Computed values

Ru3Pt2NiAl2 (space group P4/mmm), +5.4% shear strain between [001] and [110] by DFT-LDA -> calculated band gap 0.00 eV
C2H8MgN2O4Se2 (space group No. 14), at 8 GPa by r²SCAN+D3(BJ) -> volume per atom 9.6 Å³/atom
CaO6SeZr (space group No. 149), +1.6% biaxial strain in the (11-20) plane, other dimensions held by r2SCAN meta-GGA -> strain energy Es 4.057 meV/atom, average in-plane stress (tensile positive) 3.509 GPa
GeO5Sc2 (space group No. 15), -2% uniaxial strain along [010] by DD-r²SCANH -> calculated band gap 7.62 eV
Hg3Be2S5 (space group R3m) by r2SCAN meta-GGA -> volume per atom 21.0 Å³/atom
HfTi2Se6 (space group C2/m) by r²SCAN+rVV10 -> crystal density 5.949 g/cm3, avg. NN distance rNN 2.565 Å, lattice parameter along the a axis 13.77 Å, b 3.628 Å, c-axis length 8.750 Å, angle between the a and c axes of the conventional cell 107.2 °
Co2NbPt (space group No. 123), on the lattice of VCo2Pt by DFT (PBEsol) -> net magnetic moment μ 0.15 μ_B/atom
titanium disulfide (TiS2), two-dimensional crystal, +2% biaxial strain in its plane by r2SCAN meta-GGA -> calculated lowest direct bandgap 0.747 eV
Mg6O2RuS6 (space group No. 139) by HSE06 hybrid DFT -> calculated band gap 2.17 eV
As2B5NSb2 (space group No. 160) by DFT (PBEsol) -> N(E) within ~0.2 eV of EF 0.060 states/eV per atom
BeHg4Se5 (space group I-4) by DFT (PBEsol) -> enthalpy of formation -0.30 eV atom⁻¹
NiOsPt6 (space group No. 123) by HSE06 hybrid DFT -> N(E) within ~0.2 eV of EF 0.602 states/eV per atom, near-EF spin polarization -7.04 %, highest spin moment of any atom 0.994 μB
CaO6PbTi2 (space group No. 38) by DFT (PBEsol) (remark: doubtful) -> hole effective mass (harmonic mean over directions) 1.570 m_e
Hf3Si4Ta4Ti (space group No. 38), +2% biaxial strain in the (001) plane, other dimensions held by r2SCAN meta-GGA -> N(E) within ~0.4 eV of EF 0.516 states/eV per atom, strain energy Es 17.17 meV/atom, average in-plane stress (tensile positive) 7.823 GPa
Cd2PbSe4Zn (space group No. 1), P1 order with 58% unlike pairs by HSE06 hybrid DFT -> energy relative to the Cm ordering with 46% unlike pairs -4.356 meV/atom
Al4Rh2Ru (space group No. 160), +1% biaxial strain in the (0001) plane by r2SCAN meta-GGA -> volume per atom 14.6 Å³/atom